Computed values

Crystal, Symmetry, Theory, Remark, E_form [eV per atom]
In2B2PAsSb2, Amm2, MACE-MPA-0 (machine-learned potential), -, 0.1
Li5AgS4, C2/m, TM, doubtful: it includes the strain energy of another functional's geometry, -0.9
monoclinic Fe5Co2Ni5, C2/m, DFT-r2SCAN, -, -0.1
Co5Cu3, Pmm2, PET-OMat-S (machine-learned potential), -, 0.1
trigonal Hf2TeSe6, P-31m, BEEF-vdW, -, -0.9
Ca2Mg5Si3, P4mm, DFT-PBEsol, -, -0.3
triclinic C20H10N4S2, P-1, SevenNet-0 (machine-learned potential), doubtful: it includes the strain energy of another functional's geometry, 0.0
tetragonal PtNi2Ga, I-4m2, DFT-PBEsol, -, -0.4